Simulation summary

compound  symmetry  system  method  remark  result
TaNb2Mn3  P4/mmm  neutral Mn vacancy (next to 4 Nb and 4 Ta), 24-atom cell  r2SCAN  -  electronic DOS in a window of about ±0.4 eV centered on the Fermi energy 0.408 states/eV per atom
Mn-Fe-Co compound Mn6FeCo  No. 123  Ru atom occupying a Fe lattice site, 1 in 4  PBEsol  doubtful  electronic DOS in a window of about ±0.4 eV centered on the Fermi energy 1.187 states/eV per atom; spin polarization ratio near the Fermi energy 6.84 %; net magnetic moment of the simulation cell (spin only) 3.583 μB; largest atomic spin magnetic moment 1.819 μB
scandium platinum zinc silicide Sc3PtZn3Si2  No. 157  neutral Sc vacancy defect, 27-atom cell  r2SCAN+SOC  -  electronic DOS in a window of about ±0.4 eV centered on the Fermi energy 0.405 states/eV per atom
Hf-Zr-Pt-Ag compound HfZrPt12Ag2  No. 139  -  LDA (VWN)  -  electronic DOS in a window of about ±0.4 eV centered on the Fermi energy 0.788 states/eV per atom
Zr-Pt-Ga compound ZrPtGa  No. 194  neutral antisite Zr on the Pt sublattice, 36-atom cell  v2-sregTM  -  electronic DOS in a window of about ±0.4 eV centered on the Fermi energy 0.588 states/eV per atom
hafnium germanide Hf3Ge  No. 1  neutral Hf vacancy defect (next to 3 Ge and 10 Hf), 32-atom cell  PBEsol  -  electronic DOS in a window of about ±0.4 eV centered on the Fermi energy 0.900 states/eV per atom
Hf-V-Pt compound Hf2V3Pt  No. 166  neutral Pt vacancy defect, 24-atom cell  PBEsol  -  electronic DOS in a window of about ±0.4 eV centered on the Fermi energy 1.073 states/eV per atom
Rh-Ni compound Rh3Ni  No. 47  neutral antisite Ni on the Rh sublattice (next to 2 Ni and 10 Rh), 32-atom cell  LDA  -  electronic DOS in a window of about ±0.4 eV centered on the Fermi energy 1.661 states/eV per atom; spin polarization ratio near the Fermi energy -0.77 %; net magnetic moment of the simulation cell (spin only) 0.911 μB; largest atomic spin magnetic moment 0.091 μB
CeNi2Al3  P6/mmm  K substituting for Ce, 1 in 6  PBEsol  -  electronic DOS in a window of about ±0.4 eV centered on the Fermi energy 1.417 states/eV per atom
Y2Ni4GeSb3  P-4m2  -  SCAN+rVV10  -  electronic DOS in a window of about ±0.4 eV centered on the Fermi energy 0.458 states/eV per atom
Fe-Ni-Cu compound Fe5Ni6Cu  No. 65  -  PBEsol  -  electronic DOS in a window of about ±0.4 eV centered on the Fermi energy 0.860 states/eV per atom; spin polarization ratio near the Fermi energy -37.68 %; arithmetic mean of the Voigt and Reuss shear moduli 98.49 GPa; Young's modulus (Voigt–Reuss–Hill average) 255.2 GPa; largest atomic spin magnetic moment 2.636 μB; ν (Hill average) 0.296
W2NbS3Te3  No. 8  Se atom occupying a S lattice site (site 2 of 3), 1 in 9  HISS  -  electronic DOS in a window of about ±0.4 eV centered on the Fermi energy 0.234 states/eV per atom
Mn-Pd-Bi compound MnPd6Bi  No. 123  -  TASK  -  electronic DOS in a window of about ±0.4 eV centered on the Fermi energy 0.562 states/eV per atom; spin polarization ratio near the Fermi energy -5.28 %; largest atomic spin magnetic moment 4.361 μB
Nb-Ru-Al compound NbRu2Al  No. 225  Sb atom occupying a Ru lattice site, 25% Sb  PBEsol  -  electronic DOS in a window of about ±0.4 eV centered on the Fermi energy 0.503 states/eV per atom
W7Mo2Nb12Hf7C21  No. 146  far pair  rev-vdW-DF2  -  electronic DOS in a window of about ±0.4 eV centered on the Fermi energy 0.329 states/eV per atom
Sb3TeSe  No. 10  -  r2SCAN  -  electronic DOS in a window of about ±0.4 eV centered on the Fermi energy 0.420 states/eV per atom; ΔH_mix relative to Sb3Te2 (R-3m) and Sb3Se2 (R-3m) 2.076 meV atom⁻¹